Calculated properties

Crystal, Space group, Method, Volume [Å³ per atom]
trigonal CoAu2Ga2 intermetallic, #156, r2SCAN, 16.9